zinc-blende GaP (space group F-43m), H on P's site, charge +2, H relaxed off the site, no free-carrier scattering, 1e20 defects/cm³; r2SCAN + T-matrix and Boltzmann transport (remark: this method missed its lab check on dopants that give free carriers; the defect's scattering is probably a little low; rough, as an atom is too loosely held to be harmonic); lattice thermal conductivity at room temperature with defect scattering from force-constant changes only 23.8 W/(m·K)
CH3Cl adsorbed on Si-terminated NbSi2(10-12); detailed balance with unit sticking on r2SCAN+rVV10//rev-vdW-DF2 (remark: the same calculation in rev-vdW-DF2 missed its lab check on binding energies); common logarithm of the desorption rate coefficient k<sub>des</sub> in s⁻¹ at 200 °C 11.0; common logarithm of the desorption rate coefficient k<sub>des</sub> in s⁻¹ at 300 °C 11.7; common logarithm of the desorption rate coefficient k<sub>des</sub> in s⁻¹ at 400 °C 12.1